formula & space group & system & functional & remark & E_form [eV atom⁻¹] \\
\hline
defect chalcopyrite cadmium thiogallate & I-4, No. 82 & - & LAK & doubtful: it includes the strain energy of another functional's geometry & -0.94 \\
GaO3Sc & R-3, No. 148 & - & DFT (LDA) & doubtful: it includes the strain energy of another functional's geometry & -2.92 \\
AlCNbTi & P-6m2, No. 187 & - & DFT (LDA) & doubtful: it includes the strain energy of another functional's geometry & -0.71 \\
Ga2TeSe & P-3m1 & sheet, 1 layer & PBE+D3(BJ) & - & -0.35 \\
BNbO4 & I41/amd & - & MACE-MPA-0+D3(BJ) (machine-learned potential) & - & -2.69 \\
PbSe2SnTe & R3m, No. 160 & - & optB86b-vdW & doubtful: it includes the strain energy of another functional's geometry & -0.28 \\
Cs2PtI6 (cesium hexaiodoplatinate) & Fm-3m, No. 225 & - & SevenNet-0+D3(BJ) (machine-learned potential) & - & -1.15 \\
GeSc2Te4 & I-4m2, No. 119 & - & DFT-PBE & - & -0.81 \\